{"formula": "tetragonal PdNiGe", "sg": "#129", "case": "-0.5% axial strain in the [001] direction", "xc": "GGA-PBEsol", "cell volume per atom [A^3/atom]": 13}
{"formula": "rhombohedral Zn8S3Se5", "sg": "#160", "xc": "r²SCAN", "cell volume per atom [A^3/atom]": 22}